Computed values

O out-diffusion at the Si/Ti-terminated C54-TiSi₂(131) surface, axes a < b < c, the most weakly bound atom of an adsorbed layer of 5.4 O atoms/nm² (4 per cell), with the others left on the surface, from its most stable site up to 2.15 Å deep to that on the surface / RPBE on rescaled rev-vdW-DF2 geometries (remark: not checked against measurements; metastable, as a structure with another adatom moved lies lower; a lower route may have been missed; the saddle leads to a state with another adatom moved) / ZPE-uncorrected overall barrier 0.06 eV